First-principles data

Calculations on the band of the bend of GeH bonded to three Si (2 modes per cell) at the reacting site after the step Cl* + H* → HCl(g) (with one atom from each of two neighbouring top atoms that aren't dimerised (SiH-Cl and GeH-H); each site atom also has an outer H) on otherwise hydrogen-saturated 2×1 silicon (001) surface (2.4 nm² supercell) with DFT (PBEsol) (remark: not checked against measurements; the product may have lower forms) yield an IR band intensity per simulation cell (electric field along the surface normal) of 0.2 km/mol.

Calculations on the band of the O-H stretch of OH bonded to Hf (the 3rd highest in wavenumber of 3 such; one mode per cell) at the reacting site before the step Hf-O-H* + SiH(NMe2)3 → Hf-O-SiH(NMe2)2* + HNMe2 (earlier: HfCl4 binds at O-H and loses Cl as HCl, then H2O replaces the grafted group's Cl with OH, releasing HCl (three times)) on OH-terminated α-cristobalite SiO2(101) with 4.9 single Si-OH groups per nm² (1.6 nm² supercell) with DFT (PBEsol) (remark: not checked against measurements; rough, from few k-points) yield an IR intensity per cell summed over both in-plane directions of 51 km/mol.

With r²SCAN+rVV10, we obtain for the band of the C-C stretch of CH2 bonded to C and Ru (mixed with the C-C stretch of CH3 bonded to C; the lower in wavenumber of 2 such; one mode per cell) at the reacting site after the step Ru(dmbd)(CO)3 → Ru(dmbd)(CO)2* + CO (dmbd = 2,3-dimethylbutadiene) on β-Si3N4(0001) with 6.0 NH2 and 6.0 NH per nm² (1.5 nm² cell) (remark: not checked against measurements; the product may have lower forms) an IR band intensity per simulation cell (electric field along the surface normal) of 0.2 km/mol.